Simulation summary

1. SiO$_{2}$/Si(001), Si dangling bond (backed by three Si, a centre of the Pb family) near the interface, 0.9 Å into the Si from interface 1, total charge +1, reaction: Si-H + H on an anion → bare Si + H2: HISS (remark: one path at one site in one model; the H2 is bound to the site; may include a change elsewhere in the stack; the reactants have a lower arrangement; the same calculation in HSE06 missed its lab check) E(initial) w.r.t. isolated neutral DB + gas-phase H$_{2}$ + hole at E$_{VBM}$(Si) -0.57 eV